First-principles data

When Mg2ZnTe3 [Cc] is calculated with HSE06 hybrid DFT, the computed E_gap is 2.9 eV.
We ran HISS+SOC on Cu1 Sn1 Sr1 [P4/nmm, #129] and found that its computed E_gap is 0.0 eV.
We ran r2SCAN meta-GGA on H3 Hf3 I3 Se1 Te2 [Cm, #8] and found that its computed E_gap is 1.8 eV.
When Au2 Ru1 Zr1 [P4/mmm, #123] is calculated with HSE06 hybrid DFT, the computed E_gap is 0.0 eV.
We ran vdW-DF-C09 on hexagonal perovskite barium nickel trioxide and found that its computed E_gap is 1.0 eV.
We ran DFT-LDA on Mn1 Pd2 Pt1 [P4/mmm, #123] and found that its computed E_gap is 0.0 eV.
When BiAlO3 [Cm] (on the lattice of BiGaO3) is calculated with DFT (PBEsol), the computed E_gap is 2.1 eV.
We ran r2SCAN meta-GGA on Ag1 Sn2 [I4/mcm, #140] and found that its computed E_gap is 0.0 eV.
We ran HSE06 hybrid DFT on ordered ZnSe0.5Te0.5 [R-3m, #166] and found that its computed E_gap is 0.0 eV. As measured, ZnSe0.5Te0.5 (alloy, F-43m) has a band gap of 2.3 eV.
We ran HSE06 hybrid DFT on B1 Co2 Si1 Zr1 [I4mm, #107] and found that its computed E_gap is 0.0 eV.
We ran vdW-DF-cx on Au1 La1 Pd1 Ti2 [I4mm, #107] and found that its computed E_gap is 0.0 eV.
When Cd1 O5 Ti2 [Cmcm, #63] is calculated with HSE06 hybrid DFT, the computed E_gap is 4.9 eV.